Computed values

According to ωB97M-V/SMD//B3LYP-D4, the second transition state in the aqueous cleavage of the Si-Si bond of SiH-Si across the dimer of a nine-atom cage cut from Si(100) and capped with H (a cluster model of silicon) by water (3 further explicit waters, in pure water, direct path with no adduct; at this point: 2 H transfers) has a partial charge on the central Si from IAO population analysis of 0.69 e and a leaving Si atom charge (IAO) of -0.21 e.
At the ωB97M-V/SMD//B3LYP-D4 level, TS3 (Si(SiH3)2(OH)-GeH3 + HF, Si–Ge cleavage path, SiGe cluster model, aq.) (3 further explicit waters, etchant at 1 mol/L, associative path; at this point: 2 H transfers) shows a partial charge on the central Si from IAO population analysis of 1.11 e and a leaving Ge atom charge (IAO) of -0.13 e.
According to ωB97M-V/SMD//B3LYP-D4, the intermediate in the aqueous cleavage of the Si-Ge bond of SiH(GeH3)(OH)-GeH3 (a cluster model of SiGe) by water (3 further explicit waters, in pure water, direct path with no adduct; at this point: with the bond broken and a new group on the center) has a partial charge on the central Si from IAO population analysis of 1.24 e and a leaving Ge atom charge (IAO) of -0.32 e.
According to ωB97M-V/SMD//B3LYP-D4, the third transition state for cleavage of the Si–Ge bond in the SiGe cluster model Si(GeH3)F2-GeH3 by OH⁻ in aqueous solution (3 further explicit waters, etchant at 1 mol/L, associative path; at this point: H transfer) has a partial charge on the central Si from IAO population analysis of 1.64 e and a leaving Ge atom charge (IAO) of -0.18 e.
At the ωB97M-V/SMD//B3LYP-D4 level, the fourth transition state in the aqueous cleavage of the Si-Si bond of SiH2F-SiH3 (a cluster model of silicon) by HF2⁻ (3 further explicit waters, etchant at 1 mol/L, associative path; at this point: 2 H transfers) shows a partial charge on the central Si from IAO population analysis of 1.49 e and a leaving Si atom charge (IAO) of -0.20 e.
According to ωB97M-V/SMD//B3LYP-D4, the second transition state in the aqueous cleavage of the Si-Si bond of SiH3-SiH3 (a cluster model of silicon) by water (helped by H3PO4) (3 further explicit waters, etchant at 1 mol/L, direct path with no adduct; at this point: 3 H transfers) has a partial charge on the central Si from IAO population analysis of 1.02 e and a leaving Si atom charge (IAO) of -0.21 e.
According to ωB97M-V/SMD//B3LYP-D4, the second intermediate in the aqueous cleavage of the Si-Si bond of SiH2(OH)-SiH2OH (a cluster model of silicon) by F⁻ (3 further explicit waters, etchant at 1 mol/L, associative path; at this point: with the bond broken and a new group on the center) has a partial charge on the central Si from IAO population analysis of 1.43 e, a leaving Si atom charge (IAO) of 0.25 e and a new-bond Si–F Wiberg index of 0.58.
At the ωB97M-V/SMD//B3LYP-D4 level, the third transition state in the aqueous cleavage of the Si-Si bond of Si(OH)3-SiH3 (a cluster model of silicon) by F⁻ (no further explicit waters, etchant at 1 mol/L, associative path; at this point: H transfer) shows a partial charge on the central Si from IAO population analysis of 1.98 e and a leaving Si atom charge (IAO) of -0.08 e.